Simulation summary

According to r2SCAN meta-GGA, an O atom (bonded to 2 In, 1 Ga and 1 Zn; 3.16 Å from the defect) at an O vacancy holding two H (charge 0; as two H on metals; the missing O was bonded to 2 In and 2 Zn; nearest metals In at 2.0 Å, Zn at 2.2 Å, In at 2.3 Å, Zn at 2.5 Å and Zn at 3.5 Å) in a-InGaZnO4 at a low density of 5.53 g/cm³ (remark: such values missed their lab check; a learned potential made the glass) has a ¹⁷O NMR quadrupolar coupling parameter C_Q of 1.52 MHz and a quadrupolar asymmetry of 0.49.